First-principles data

Task: estimate the r²SCAN result for dimolybdenum nitride (Mo₂N) in I4₁/amd.
Answer: CIE 1976 lightness 80, colour parameter a* -2, b* value -1 and CIELAB chroma C* 2

Q: What does r²SCAN give for Y₆Al₂CO in Fm-3m?
A: The CIE 1976 lightness is 78, the colour parameter a* is 5, the b* value is -2 and the CIELAB chroma C* is 6.